Calculated properties

Calculations on P substituting for O in Na2CdTiO4 (space group I-4) (1 in 16) with HSE06 yield a calculated highest occupied to lowest unoccupied eigenvalue gap of 1.632 eV, a M_tot per cell of 1 Bohr magnetons and a highest spin magnetic moment among all atomic sites of 0.487 Bohr magnetons.